## CrLiBr$_4$ [P2/m, no. 10], atomically thin sheet, 2 layers
hybrid DFT (HSE06) results
hole mass (harmonic mean over directions): 0.858 m_e
largest spin moment on one atom: 3.031 μB

## ordered MoSe$_{1.8}$Te$_{0.2}$ [Cm, no. 8]
r²SCAN+D3(BJ) results
formation energy: -0.70 eV per atom

## NiZn$_2$MgO$_4$ [Cmmm, no. 65]
hybrid DFT (HSE06) results
density: 6.077 g/cm³
mean distance to the nearest neighbour: 2.115 Å
lattice constant a: 5.976 Å
lattice constant b: 8.467 Å
lattice constant c: 3.000 Å
mean distance from Mg to its 6 nearest neighbours: 2.113 Å

## Tl2MnCl2Br4 [I4/mmm]
DFT (PBEsol) results
net magnetic moment: 0.33 μB per atom

## Hg2Zn4SeTe5 [P3m1], neutral Te vacancy (site 3 of 5), 36-atom cell
DFT (r2SCAN) results
remark: doubtful: the cell, or its vacuum, may be too small for this result
net spin moment of the cell: 0.222 μB
largest spin moment on one atom: 0.044 μB

## Zr$_8$Si [I4/mmm, no. 139]
DFT (r2SCAN) results
lattice constant a: 9.586 Å
lattice constant c: 4.258 Å
density: 6.433 g/cm³
mean distance to the nearest neighbour: 3.045 Å
shortest distance between two atoms: 3.017 Å

## WC-type HfS (11$\bar{2}$0) surface, 11.7 Å film
hybrid DFT (HSE06) results
work function: 3.50 eV

## Cr3Pt2Au3 [Cmmm]
DFT (r2SCAN) results
remark: not the ground state
net magnetic moment: 1.57 μB per atom

## Bi$_2$CuU (100) surface [P4/nmm, no. 129], 6.8 Å film
DFT-LDA results
remark: not the ground state
net magnetic moment: 0.56 μB per atom

## FeF$_2$ (010) surface [Pbcn, no. 60], 11.5 Å film
DFT (r2SCAN) results
remark: not the ground state
largest spin moment on one atom: 3.624 μB

## NiCu4Al5 [P4/mmm], (101) surface, 5.8 Å film
hybrid DFT (HSE06) results
remark: doubtful
density of states within about 0.2 eV of the Fermi level: 0.318 states/eV per atom

## NiFe$_2$W (100) surface [I$\bar{4}$m2, no. 119], 3.6 Å film
r²SCAN+rVV10 results
work function: 4.58 eV

## PdPt$_3$Sr$_2$Si$_4$ [P$\bar{4}$m2, no. 115], neutral point defect $\mathrm{Vac_{Si}}$ (site 1 of 3), 30-atom cell, from the pure elements
hybrid DFT (HSE06) results
remark: doubtful: it includes the strain energy of another functional's geometry
formation energy: 1.53 eV

## Sc$_6$GeTe$_4$S [C2/m, no. 12]
DFT (PBEsol) results
density of states within about 0.4 eV of the Fermi level: 0.538 states/eV per atom
shear modulus (Hill average): 41.87 GPa
Young's modulus (Hill average): 105.5 GPa
highest zone-centre vibration of the computed cell: 336.1 cm⁻¹
energy of mixing from Sc6GeS5 and Sc6GeTe5 in the C2/m structure: 26.23 meV/atom
Poisson's ratio (Hill average): 0.260

## InSc$_4$N$_3$ [P6$_3$/mmc, no. 194], neutral point defect $\mathrm{Sc_{In}}$, 48-atom cell
hybrid DFT (HSE06) results
density of states within about 0.4 eV of the Fermi level: 0.269 states/eV per atom

## CuHfSc$_2$, (110) slab, about 9 Å thick (on the ordered crystal's own axes), with Au for the outermost Cu
hybrid DFT (HSE06) results
density of states within about 0.2 eV of the Fermi level: 0.789 states/eV per atom

## V$_3$Te [Pm$\bar{3}$n, no. 223]
PET-OMat-S (machine-learned potential) results
volume: 14.8 Å³ per atom

## Zr2Ni4ZnAl [P-3m1], (11-20) surface, 10.1 Å film
hybrid DFT (HSE06) results
calculated band gap: 0.00 eV

## Pt$_3$SSe$_4$Te [P3m1, trigonal]
r²SCAN+D3(BJ) results
lattice constant a: 3.754 Å
lattice constant c: 15.60 Å

## AgHg2BS4 [Pmn21], In substituting for Hg, 1 in 8
DFT (r2SCAN) results
lattice constant a: 7.811 Å
lattice constant b: 6.623 Å
lattice constant c: 6.509 Å
mean distance from the doped site to its 4 nearest neighbours: 2.538 Å
change in volume per atom: 1.089 %

## B1 GaN, vanadium-on-gallium substitution, 1 in 16
hybrid DFT (HSE06) results
remark: doubtful: it includes the strain energy of another functional's geometry
substitution energy: -1.76 eV

## MgBrAt [C2/m], sheet, 1 layer
r²SCAN+D4+SOC results
mean electron effective mass: 0.29 electron masses

## Zn$_2$Ag$_3$Sc (10$\bar{1}$0) surface [P6$_3$/mmc, no. 194], 11.6 Å film
optPBE-vdW results
calculated band gap: 0.00 eV

## InScTe$_3$ [Cc, no. 9], point defect $\mathrm{Mn_{Sc}}$, 1 in 6
MS-PBEl results
remark: doubtful: it includes the strain energy of another functional's geometry
substitution energy: 2.88 eV

## Cu$_2$Ti$_3$ (110) surface [I4/mmm, no. 139], 4.3 Å film
DFT-LDA results
density of states within about 0.2 eV of the Fermi level: 1.043 states/eV per atom

## NiIr$_9$Cr$_2$ [P4/mmm, no. 123], neutral point defect $\mathrm{Vac_{Ir}}$ (site 1 of 4), 48-atom cell, from the pure elements
DFT (PBEsol) results
formation energy: 2.50 eV

## Ba2Pd6GaAl [R-3], (11-20) surface, 10.0 Å film
hybrid DFT (HSE06) results
remark: doubtful: it includes the strain energy of another functional's geometry
surface energy: 0.99 J/m²

## Zn$_3$Au$_2$Sc$_2$ (100) surface [C2/m, no. 12], 4.4 Å film
hybrid DFT (HSE06) results
density of states within about 0.2 eV of the Fermi level: 0.451 states/eV per atom

## Bi$_2$Hg$_{13}$Se$_9$Te$_6$ [P1, no. 1], far pair
DFT (r2SCAN) results
remark: doubtful
interaction energy of the pair (negative for attraction): 0.144 eV

## MnNaRb$_2$F$_6$ (100) surface [I4/mmm, no. 139], 8.8 Å film
DFT (PBEsol) results
electron affinity: 4.22 eV

## Al$_2$Ag$_5$ [R$\bar{3}$m, no. 166]
optB88-vdW results
remark: doubtful: it includes the strain energy of another functional's geometry
formation energy: 0.00 eV per atom

## LiLuC2O6 [R-3], Ba substituting for Lu, 1 in 4
DFT-LDA results
calculated widest gap near the Fermi level: 4.536 eV
calculated gap between filled and empty levels: 0.000 eV